Simulation summary

- TiCoCuAl (Pmmm): HISS DOS within ~0.2 eV of E_F 0.433 states/eV per atom, avg. Fermi velocity v_F 5.002 10⁵ m/s
- Ca3In3S3ICl2 (Cm): rVV10 (remark: doubtful) CBM effective mass 1.11 m_0
- RbLiGeF6 (P312): GGA-PBEsol Hill-averaged shear modulus G_H 13.43 GPa, Young's modulus (Voigt–Reuss–Hill average) 34.73 GPa, elastic stiffness constant C11 49.12 GPa, elastic stiffness constant C12 20.04 GPa, elastic stiffness constant C13 17.17 GPa
- LaNiCuGa (R3m), +3% [1-100] uniaxial strain, lateral dimensions fixed: HSE03 DOS within ~0.2 eV of E_F 0.644 states/eV per atom, avg. Fermi velocity v_F 4.261 10⁵ m/s, E_strain 7.018 meV/atom, axial stress under uniaxial loading (tensile positive) 3.819 GPa
- Sn6STe5 (P-3m1), under 2 GPa: PET-OMat-S (machine-learned potential) (remark: without LO-TO splitting) highest Γ-point phonon frequency 190 cm⁻¹
- LiZn2GaAl (I-4m2): HISS calculated VBM–CBM gap 0.00 eV
- MgPd3Pt2 (P-3m1): PBEsol+SOC DOS within ~0.2 eV of E_F 0.929 states/eV per atom
- BaSr2In (I4/mmm): GGA-PBEsol elastic stiffness constant C33 20.51 GPa, elastic stiffness constant C44 13.11 GPa, polycrystalline Poisson's ratio ν (Hill average) 0.244, polycrystalline longitudinal sound velocity 2.731 km s⁻¹, aggregate shear-wave velocity V_S 1.589 km s⁻¹, Debye temperature from elastic constants 148.5 K
- BePb3S2Te2 (R3m): SCAN hole effective mass (harmonic mean over directions) 0.635 m_0
- BaNbNiAs2 (I-4m2): HSE06 hybrid DFT calculated VBM–CBM gap 0.00 eV
- GdAgTe2 (P-42_1m): r2SCAN meta-GGA magnetization M 0.00 Bohr magnetons per atom
- CuGePS (R3m), +3.38% shear strain between [1-100] and [11-20]: PET-OMAD-S (machine-learned potential) (remark: without LO-TO splitting) highest Γ-point phonon frequency 398 cm⁻¹
- VPd3Au2 (Cmmm): BEEF-vdW (remark: not the ground state) magnetization M 0.34 Bohr magnetons per atom
- HfTa2W3C6 (P4mm): GGA-PBEsol lowest zone-center optical phonon frequency (negative if imaginary) 56.67 cm⁻¹
- ordered Mg0.5Cd0.5Te0.5S0.5 (Pm), +3.6% shear deformation between [001] and [010]: GW (G₀W₀@r²SCAN) calculated VBM–CBM gap 2.23 eV
- ordered Sr0.5Ca0.5O (I4_1/amd): r2SCAN meta-GGA static ε_r 20.1